Task: estimate the r2SCAN+rVV10//rev-vdW-DF2 result for the reaction Ru(MeCp)2* → Ru(MeCp)* + (MeCp)* on Ru(0001) precovered with 7.5 CO per nm² (1.59 nm² of surface per periodic cell) (remark: the same calculation in rev-vdW-DF2 missed its lab check on clean surfaces' barriers; any barrier to entering the layer is left out).
Answer: transition-state energy referenced to the vapor-phase reactant -0.60 eV